Simulation summary

(101) surface of α-cristobalite SiO2 with 4.9 Q³ silanols/nm², band of the Si-C stretch of CH2 bonded to C and Si (mixed with the skeletal bend at Si bonded to C, two Cl and O; symmetric Si-O stretch of O bonded to two Si; one mode per cell) at the reacting site after the step O-H* + Si(nPr)Cl3 → O-Si(nPr)Cl2* + HCl, 1.6 nm² cell by rev-vdW-DF2 (remark: the product may have lower forms) -> average length of the stretching bonds 1.853 Å
H/Si(110) (H-capped everywhere but the reacting site), band of the symmetric Ge-H stretch of GeH3 bonded to Ge (one mode per cell) at the reacting site before the step GeH3* → GeH* + H2(g) (at two bonded surface atoms (Ge-GeH3 and Ge-H)), 1.3 nm² cell by r2SCAN+rVV10 -> average length of the stretching bonds 1.532 Å, longitudinal interatomic force constant (Cartesian IFC) of the bond 15.6 eV/Å²